Calculated properties

formula & space group & system & functional & temperature of its mean structure's first change of symmetry in dynamics under a potential corrected by DFT [K] \\
\hline
orthorhombic BiBa$_2$Sb$_2$ & #71 & temperature: 700 & PET-MAD corrected by r2SCAN+rVV10, by heating in classical dynamics & 153 \\